First-principles data

At the GAM level, Ba₂AuNiSb₂ (space group P6̄m2) shows a density of electronic states g(E) within roughly 0.2 eV on either side of the Fermi level of 0.742 states/eV per atom.